Calculated properties

formula; symmetry; functional; result
Mo6NbHf; No. 123; r²SCAN; volume 16.4 Å³ per atom
BeGePAs; No. 9; HSE; calculated band gap 1.37 eV